{"compound": "Cs3NbO8", "space_group": "I-42m", "method": "revTPSS", "remark": "doubtful", "directionally averaged hole effective mass (harmonic mean) [m0]": 4.953}
{"compound": "breithauptite (NiSb)", "space_group": "#194", "method": "DFT-LDA", "mean density of states in a window of roughly ±0.2 eV centred on E_F [states/eV per atom]": 0.491, "Fermi velocity averaged over the Fermi surface [10⁵ m/s]": 6.837}
{"compound": "monoclinic Li7Mn4RhO12", "space_group": "#5", "method": "r2SCAN meta-GGA", "electron effective mass [m0]": 2.36}
{"compound": "rhombohedral K2NbCl3Br3", "space_group": "#160", "method": "MACE-MPA-0 (machine-learned potential)", "remark": "without LO-TO splitting", "maximum zone-center phonon frequency (no LO-TO splitting) [1/cm]": 284}